Computed values

Crystal & Space group & System & Theory & Remark & Substitution energy [eV] \\
\hline
Fr2ScInBr6 & Fm-3m & Pb-for-In substitution (PbIn), 1 out of 4 & DFT (PBEsol) & doubtful & 1.08 \\
B4 magnesium selenide & - & Te-for-Se substitution (TeSe), 1 out of 18 & WC & doubtful: it includes the strain energy of another functional's geometry & 0.96 \\
In4N3P & P3m1 & Cd-for-In substitution (CdIn) (site 2 of 4), 1 out of 16 & r2SCAN+SOC & doubtful: it includes the strain energy of another functional's geometry & 0.92 \\
γ-trigermanium tetranitride & Fd-3m & W-for-Ge substitution (WGe) (6-fold site), 1 out of 24 & SevenNet-l3i5 (machine-learned potential) & - & 1.04 \\
Ca2TiIr3 & P63/mmc & Mn substituting for Ti, 1 in 6 & DFT (PBEsol) & - & 1.33 \\
ε-titanium(II) oxide & - & Ru-for-Ti substitution (RuTi) (6-fold site), 1 out of 18 & DFT (r2SCAN) & - & 5.13 \\
Cd2AlBiO6 & R3 & In-for-Cd substitution (InCd) (site 2 of 2), 1 out of 8 & hybrid DFT (HSE06) & - & -0.62 \\
RhCuAl2 & Fm-3m & Sn substituting for Al, 1 in 16 & MS-B86bl & doubtful: it includes the strain energy of another functional's geometry & 1.47 \\
Y2C3N6 & C2/m & Ag-for-Y substitution (AgY), 1 out of 6 & DFT (PBEsol) & - & 9.14 \\
Zr3AlC2 MAX phase & P63/mmc & Ti substituting for Al, 1 in 6 & hybrid DFT (HSE06) & doubtful: it includes the strain energy of another functional's geometry & 2.02 \\
zirconium(IV) oxide & Pca21 & Re-for-Zr substitution (ReZr), 1 out of 8 & rMS-RPBEl & doubtful: it includes the strain energy of another functional's geometry & 8.24 \\
Ag5ZnIn & P4/mmm & Mg-for-In substitution (MgIn), 1 out of 4 & DFT (PBEsol) & - & -0.44 \\
V2GaC & P63/mmc & Ir substituting for Ga, 1 in 8 & DFT (PBEsol) & - & 0.54 \\
TiSn3S2Se6 & P3m1 & Sc-for-Ti substitution (ScTi), 1 out of 4 & HSE06+D3(BJ) & doubtful: it includes the strain energy of another functional's geometry & -0.86 \\
Li2CaGe & Fm-3m & Zn-for-Li substitution (ZnLi), 1 out of 32 & DFT (r2SCAN) & - & 1.05 \\
In3Ga3P2As4 & P1 & S-for-As substitution (SAs) (site 3 of 4), 1 out of 8 & hybrid DFT (HSE06) & doubtful: it includes the strain energy of another functional's geometry & 0.39 \\
La2Ni3CuAs4 & P-4m2 & Au-for-Cu substitution (AuCu), 1 out of 4 & DFT (r2SCAN) & - & 0.44 \\
BaSi2 & P6/mmm & Rb substituting for Ba, 1 in 12 & OFR2 & doubtful: it includes the strain energy of another functional's geometry & 1.68 \\
NaLi2CrO4 & I-42m & Sr-for-Na substitution (SrNa), 1 out of 4 & r2SCAN+rVV10 & - & -2.45 \\
Yb7Au3 & P63mc & Y-for-Yb substitution (YYb) (site 1 of 3), 1 out of 28 & MACE-MPA-0 (machine-learned potential) & - & 0.17 \\
BaPd3Ge & Imma & Ag substituting for Pd (site 2 of 2), 1 in 18 & hybrid DFT (HSE06) & - & 0.98 \\
AgPd2AuO4 & P2/m & S-for-O substitution (SO) (3-fold site), 1 out of 12 & vdW-DF-C09 & doubtful: it includes the strain energy of another functional's geometry & 0.65 \\
ordered Mg0.75Cd0.25O & Pmn21 & Ga-for-Mg substitution (GaMg) (site 1 of 2), 1 out of 12 & DFT (r2SCAN) & - & 2.38 \\
CdZn2Se3 & Cc & I-for-Se substitution (ISe) (site 3 of 3), 1 out of 18 & hybrid DFT (HSE06) & doubtful & 1.98 \\
YPd6Sb4 & P-6m2 & P substituting for Sb (6-fold site), 1 in 12 & DFT (LDA) & doubtful: it includes the strain energy of another functional's geometry & -0.42 \\
SrIn2SnO6 & R3 & Rb-for-Sr substitution (RbSr), 1 out of 4 & SevenNet-l3i5+D3(BJ) (machine-learned potential) & - & 4.55 \\
tetragonal perovskite potassium metaniobate & - & Ge-for-Nb substitution (GeNb), 1 out of 8 & DFT (r2SCAN) & - & 6.92 \\
BaCaPb & Pnma & In-for-Pb substitution (InPb), 1 out of 8 & DFT (PBEsol) & doubtful & 0.99 \\
Ga4N3As & Pm & Si-for-As substitution (SiAs), 1 out of 4 & DFT (PBEsol) & - & 0.52 \\
Li8Rh4AlGa3 & P-43m & Cd-for-Ga substitution (CdGa), 1 out of 6 & optB88-vdW & doubtful: it includes the strain energy of another functional's geometry & 1.00 \\
Nb3Si2 & P4/mbm & Bi substituting for Si, 1 in 12 & DFT (PBEsol) & - & 3.79 \\
Bi3AsS6 & Cmc21 & Te-for-S substitution (TeS) (next to 1 As and 3 Bi), 1 out of 24 & BEEF-vdW & doubtful: it includes the strain energy of another functional's geometry & 0.32 \\